Calculated properties

Q: What does r²SCAN+rVV10 give for AsS2 (P-3m1)?
A: The average volume per atom is 20 A^3/atom.

Q: What does MACE-MPA-0 (machine-learned potential) give for Y2Ir6Al3B (P-6m2)?
A: The average volume per atom is 17 A^3/atom.

Task: estimate the PET-OMat-S (machine-learned potential) result for TiW2NiSi4 (Pm) (under uniaxial strain of +2.4% in the [010] direction) (remark: doubtful: it relaxed to a cell whose proportions differ from the given one's by over 8%).
Answer: average volume per atom 14 A^3/atom

Q: What does rev-vdW-DF2 give for W2Re3S6Se4 (Cm) (at p = 2 GPa)?
A: The average volume per atom is 18 A^3/atom.

Q: What does MS0 give for AuBGeS4 (I-4)?
A: The average volume per atom is 19 A^3/atom.

Q: What does r2SCAN give for Co2Pd2Ni (I4mm)?
A: The average volume per atom is 12 A^3/atom.

Task: estimate the PBEsol result for Co5Ni3Fe2 (Amm2).
Answer: average volume per atom 11 A^3/atom

Q: What does r2SCAN give for NaFeF6 (R-3)?
A: The average volume per atom is 12 A^3/atom.